LAK on r2SCAN geometries predicts that a Ga atom (bonded to 4 O; 3.91 Å from the defect) at an O vacancy holding one H (charge +1; as H on metal; the missing O was bonded to 2 In, 1 Ga and 1 Zn; nearest metals Ga at 1.8 Å, In at 2.2 Å, In at 2.6 Å, Zn at 3.6 Å and Zn at 3.7 Å) in low-density a-InGaZnO₄ (ρ = 5.53 g/cm³) (remark: such values missed their lab check; a learned potential made the glass; includes a lasting rearrangement of the glass) has a C_Q (e²qQ/h) of ⁷¹Ga of 23.4 MHz.
HSE06 on r2SCAN geometries predicts that a Ga atom (bonded to 5 O at 1.93 to 2.00 Å) in a-InGaZnO (In:Ga:Zn = 1:1:2) (quenched sample no. 1, free of defects) (remark: such values missed their lab check; a learned potential made the glass) has a C_Q (e²qQ/h) of ⁷¹Ga of 18.7 MHz.